First-principles data

When SnMgSc6 [P4/mmm, no. 123] is calculated with r2SCAN meta-GGA, the Fermi-level DOS including spin-orbit effects is 0.73 per eV per atom.

We ran r2SCAN meta-GGA on Ca5As2OS [Cmc21, no. 36] and found that its energy separation ΔE to the next valence band is 0.04 eV.